We ran r2SCAN shifted to the HSE06 gap on AgCu$_{2}$TaS$_{4}$ (P-42m) and found that its refractive index for 589 nm light polarised normal to the c axis is 2.58 and its index of refraction for c-polarized light (589 nm) is 2.45.
We ran r2SCAN meta-GGA on CuAu$_{4}$Zn$_{4}$ (I4/mmm) and found that its CIELAB lightness L* is 89, its a* value is 0.00, its CIELAB b* is 9 and its C* is 9.
When ZrTi$_{4}$In$_{3}$ (P4/mmm) is calculated with r2SCAN meta-GGA, the real part ε$_{1}$ of the complex permittivity for 633 nm light is 0.34 and the ε$_{2}$ at 633 nm is 20.
We ran r2SCAN meta-GGA on CuGe$_{2}$As$_{3}$ (Imm2) and found that its DOS at the Fermi level is 0.083 per eV per atom.
We ran r2SCAN+SOC on YSc(AsO$_{4}$)$_{2}$ (I-4m2) and found that its spin splitting ΔE$_{VB}$ is 0.00 meV and its CB spin splitting is 0.00 meV.
When Mg$_{2}$ZnGa (P4/mmm) is calculated with r2SCAN meta-GGA, the ε$_{2}$ at 3 eV excluding the intraband (Drude) term is 9.9 and the ε$_{2}$ at 5 eV excluding the intraband (Drude) term is 1.9.
When RbZn$_{4}$SbO$_{7}$ (P6$_{3}$mc) is calculated with r2SCAN meta-GGA, the E(VB) − E(VB−1) is 0.00 eV.
When TaNb5Rh2 (P-4m2) is calculated with r2SCAN meta-GGA, the DOS at the Fermi level (SOC included) is 0.53 per eV per atom and the spin-orbit-corrected cohesive energy E$_{coh}$ is 6.55 eV atom⁻¹.
When CuZnW$_{2}$O$_{8}$ (P1) is calculated with HSE06 hybrid DFT, the calculated E$_{g}$ (direct) is 3.72 eV and the calculated band gap including spin-orbit coupling is 3.58 eV.
We ran r2SCAN meta-GGA on FeNiRh$_{4}$In$_{2}$ (P4/mmm) and found that its closest Fe–Rh contact distance is 2.67 Å, its closest Rh–In contact distance is 2.67 Å and its closest Ni–Rh contact distance is 2.68 Å.
We ran r2SCAN+SOC on C11H17NO3 (P1) and found that its electronic band gap at the r2SCAN+SOC level is 4.72 eV.
When C8H6BrNS2 (P2_1) is calculated with r2SCAN+rVV10, the B$_{0}$ is 13 GPa.